DFT (PBEsol) gives TiTa2NiSi4 [Pm] a volume of 14.3 Å³ per atom.